Simulation summary

Calculations on ScOsPdAl (F-43m) with r2SCAN meta-GGA yield a net magnetic moment μ of 0.0 Bohr magnetons per atom.

With r2SCAN+rVV10, we obtain for CuCrZrSe4 (Cm) a ΔH_f of -1.0 eV/atom.

Calculations on VNiSi (Pnma) (no spin) with r2SCAN meta-GGA yield a shear modulus G of 99 GPa and a tensile modulus of 258 GPa.

With r2SCAN meta-GGA, we obtain for Li4Mn2P2S (P4/nmm) a net magnetic moment μ of 0.0 Bohr magnetons per atom.